Task: estimate the DFT-r2SCAN result for interstitial Cu at the Σ7 (321)[-111] symmetric tilt grain boundary in diamond-cubic Si (most stable interstitial site, charge +1, one solute atom per 1.66 nm²) (remark: not checked against measurements; no finite-size charge correction).
Answer: energy change on moving the solute from an interstitial site in bulk Si to the segregation site -0.48 eV